gaseous RuCl3(OH), name: trichloro(hydroxo)ruthenium by binary-encounter-Bethe (BEB) theory on G0W0 levels//ωB97X-D3(BJ) (remark: not checked against measurements) -> total ionization cross section at an incident electron energy of 70 eV 17.4 Å², total ionization cross section at an incident electron energy of 100 eV 17.0 Å², total ionization cross section at an incident electron energy of 200 eV 13.6 Å², total ionization cross section at an incident electron energy of 500 eV 8.03 Å², total ionization cross section at an incident electron energy of 1000 eV 4.87 Å²
the gas-phase abstraction Co(tmeda)Cl2 + Cl → Co(CH3N(CH2)CH2CH2N(CH3)CH3)Cl2 + HCl, tmeda: tetramethylethylenediamine by ωB97X-D3(BJ) (remark: spin-contaminated) -> entropy of reaction at 298 K and 1 bar 15.3 J/(mol K), ZPE contribution to the enthalpy of reaction -14.3 kJ/mol
hexagonal lanthana [P-3m1], carbon substituting for oxygen, net spin 1 μB at charge +3 and 2 μB at charge +2, in a metastable form at charge +3 by DD-r2SCAN (remark: one charge is never the lowest (negative U); the host also self-traps holes; such values missed their lab check) -> emission FWHM at 0 K for hole capture in charge state +2 0.49 eV
Rh atom dissolved interstitially in amorphous GeO2, charge 0, mean over cells' lowest sites by r2SCAN meta-GGA (remark: a learned potential made the glass) -> QB(Rh) 0.54 e, total magnetic moment 1 μ_B